First-principles data

According to PET-OMat-S (machine-learned potential), the Ba-La-Zn compound BaLaZn₄ (space group P6/mmm) has a lowest optical phonon at the zone centre (negative if imaginary) of 40.84 cm⁻¹.
According to Stillinger-Weber (force field), ordered HgSe₀.₇₅Te₀.₂₅ (space group Cm) has a lowest optical phonon at the zone centre (negative if imaginary) of 42.40 cm⁻¹.
At the PET-MAD-S 1.6 (machine-learned potential) level, VTi₃C₄ (vanadium titanium carbide) (space group I4/mmm) shows a lowest optical phonon at the zone centre (negative if imaginary) of 205.5 cm⁻¹.
According to GGA-PBEsol, the Ta-Mn-Pt compound TaMn₄Pt (space group F-43m) has a lowest optical phonon at the zone centre (negative if imaginary) of 126.6 cm⁻¹.
At the GGA-PBEsol level, LiInO₂ (lithium indium oxide) (space group P3m1) shows a lowest optical phonon at the zone centre (negative if imaginary) of 200.7 cm⁻¹, a mean electronic relative permittivity of 3.860, a mean lattice thermal conductivity at 300 K of 7.744 W/(m K), a lattice thermal conductivity across the c axis at 300 K of 8.174 W/(m K), a lattice thermal conductivity along the c axis at 300 K of 6.883 W/(m K) and a mean lattice thermal conductivity at 300 K with a single isotope of each element of 7.765 W/(m K).
According to GGA-PBEsol, Sr4Se2BrCl3 (space group Cm) has a lowest optical phonon at the zone centre (negative if imaginary) of 59.08 cm⁻¹, a mean electronic relative permittivity of 3.776 and a long-wavelength refractive index (mean over directions) of 1.943.
At the GGA-PBEsol level, YNi2 (space group Fd-3m) shows a lowest optical phonon at the zone centre (negative if imaginary) of 132.0 cm⁻¹.
At the r²SCAN level, Sc₄S (scandium sulfide) (space group R-3m) (at 2 GPa) shows a lowest optical phonon at the zone centre (negative if imaginary) of 84.22 cm⁻¹.
At the rVV10 level, Bi₄Te₃ (bismuth telluride) (space group R-3m) shows a lowest optical phonon at the zone centre (negative if imaginary) of 15.28 cm⁻¹.
According to r²SCAN, BeCu₂Br₄ (beryllium copper bromide) (space group I-42m) has a lowest optical phonon at the zone centre (negative if imaginary) of 50.68 cm⁻¹, a mean electronic relative permittivity of 3.968, a long-wavelength refractive index (mean over directions) of 1.992 and a birefringence (extraordinary less ordinary index) of -0.010.
At the MACE-MPA-0+D3(BJ) (machine-learned potential) level, Mg2Al2S3Te2 (space group P-3m1) (-2.4% biaxial strain in the (0001) plane, other dimensions held) shows a lowest optical phonon at the zone centre (negative if imaginary) of 30.96 cm⁻¹.
At the PBEsol+SOC level, MgPtSi (magnesium platinum silicide) (space group F-43m) shows a lowest optical phonon at the zone centre (negative if imaginary) of 207.3 cm⁻¹.